Calculated properties

intermetallic Al2AuCu9 (P-3m1) was studied in PBEsol, where its bulk elastic modulus equals 158 GPa.
intermetallic Cr4Ru (I4/m) (-1% biaxial strain in the (001) plane) was studied in PBEsol (remark: without LO-TO splitting), where its highest phonon wavenumber at q = 0 (without LO–TO splitting) equals 320 1/cm.